First-principles data

NiAl (Pm-3m), free-standing 1.73 nm thick (111) film, 21 atomic layers, both faces Al-terminated, 300 K, current along [10-1], by projection on atomic spheres by DFT-r2SCAN => share of the ballistic conductance (layer 7 from the top, Al) 0.8 %, share of the ballistic conductance (layer 8 from the top, Ni) 9.1 %, share of the ballistic conductance (layer 9 from the top, Al) 0.9 %, share of the ballistic conductance (layer 10 from the top, Ni) 9.5 %, share of the ballistic conductance (layer 11 from the top, Al) 0.9 %
hexagonal Ru (P63/mmc), freestanding NW (wire axis ∥ [2-1-10], D = 0.8 nm), 10 atoms per unit cell, T = 300 K, transport along the wire axis, projected onto atomic spheres by DFT-r2SCAN (remark: magnetic here, unlike the bulk, perhaps spuriously; functionals differ widely on its moments) => share of the ballistic conductance (on the undercoordinated atoms) 87.0 %
cubic RuSi (Pm-3m), freestanding NW (wire axis ∥ [110], D = 0.78 nm), 16 atoms per unit cell, composition Ru8Si8, T = 300 K, transport along the wire axis, projected onto atomic spheres by DFT-r2SCAN (remark: magnetic here, unlike the bulk, perhaps spuriously) => share of the ballistic conductance (on the undercoordinated atoms) 98.0 %
cubic RuAl (Pm-3m), freestanding NW (wire axis ∥ [100], D = 1.47 nm), 38 atoms per unit cell, composition Al19Ru19, T = 300 K, transport along the wire axis, projected onto atomic spheres by DFT-r2SCAN (remark: magnetic here, unlike the bulk, perhaps spuriously; functionals differ widely on its moments; the k-mesh may miscount a channel) => share of the ballistic conductance (on the undercoordinated atoms) 56.0 %